First-principles data

Compound	Symmetry	Method	Remark	Energy of mixing from GeO2 and ZrO2 in the Pbcn structure [meV/atom]
Zr3GeO8	P-43m, #215	HISS	doubtful: the cell and its end members may not have kept one structure	-51.93